DFT results

Crystal & Space group & System & Functional & Remark & Result \\
\hline
YRuO3 & Pnma & (100) surface, ending in 2 O over Y & DFT-r2SCAN & - & γ_surf 1.54 J/m2 \\
Be2GeO7Pr2 & No. 113 & (2 0 1) slab, 2 O termination above O, from the bulk band edges & DFT-HSE06 & 4f levels left out & E_vac − E_CBM 0.98 eV \\
Bi2S5Sr2 & No. 164 & - & r2SCAN+rVV10 & - & energy of exfoliation 17.0 meV/Å²; exfoliation energy 28 meV/atom; single-layer ionisation potential 6.91 eV \\
Si & - & v_Si-mediated In_Si diffusion, charge state -1 & CCSD(T) embedded in RPA+ & In r2SCAN, at the lowest form, the triplet lies only +0.02 eV from the closed shell before it relaxes, and it has a path only in the smaller cell; r2SCAN's value in the smaller cell, where this and the later corrections are taken, differs from the larger cell's by 0.20 eV; The program warned of gap_may_close; The program warned of embedding_orbital_count_uncertain and gap_may_close; this method missed its lab check & barrier to long-range migration in 3D 2.21 eV \\
LuBiO3 & C2/c & Bi on Lu's site, site 4c at 0.25 0.25 0 & DFT-HSE06 & further charges may be stable & trap level Et − Ev (2+/0) 1.71 eV; trap depth Ec − Et (2+/0) 2.39 eV \\
NiInGaF6 & P312 & (11-20) surface, ending in F over F, from the bulk band edges & DFT-HSE06 & - & E_vac − E_CBM 2.43 eV \\
ordered GaSb0.5P0.5 & No. 122 & iron atom occupying a gallium lattice site (Fe_Ga) & r2SCAN with HSE06 band edges & - & trap level Et − Ev (0/-) 0.55 eV; trap depth Ec − Et (0/-) 1.05 eV; trap level Et − Ev (-/2-) 1.31 eV; trap depth Ec − Et (-/2-) 0.29 eV \\
Sr2V0.25Mn0.75O4 & No. 139 & configurationally random alloy & r2SCAN+U & - & mean first-shell distance R for V–O pairs 1.89 angstrom; mean first-shell distance R for Mn–O pairs 1.94 angstrom \\